Task: estimate the GLLB-SC result for monoclinic HfTi2SiO8 (space group Pm, no. 6).
Answer: harmonic mean of the directional hole effective masses 2.024 m₀

Task: estimate the TPSS result for MgSiP2O8 (space group Amm2).
Answer: harmonic mean of the directional hole effective masses 2.402 m₀

Task: estimate the r²SCAN result for orthorhombic Sn11VO24 (space group Pmm2, no. 25) (on the lattice of Zr11VO24).
Answer: computed bandgap energy 0.00 eV

Q: What does PBE+D3(BJ) give for a freestanding sheet of Bi4S3Te3 (+1.6% biaxial strain in its plane)?
A: The average electron effective mass is 0.13 m₀.

Task: estimate the LDA result for trigonal WReS3Te (space group P3m1, no. 156).
Answer: mean density of states in a window of roughly ±0.2 eV centred on EF 0.469 states/eV per atom and largest single-site spin moment (m_max) 0.001 Bohr magnetons

Q: What does HSE06@PBE give for Li6O2ClBr (space group P4/mmm) (-2% biaxial strain in the (001) plane)?
A: The computed min. direct gap is 6.141 eV.

Q: What does PET-MAD-S 1.6+D3(BJ) (machine-learned potential) give for orthorhombic SnGeO4 (space group Cmmm, no. 65)?
A: The V/N is 10.6 Å³ per atom.

Task: estimate the GFN1-xTB (tight binding) result for monoclinic Ga6Al2NP7 (space group Pm, no. 6) (-0.8% biaxial strain in the (100) plane).
Answer: V/N 20.8 Å³ per atom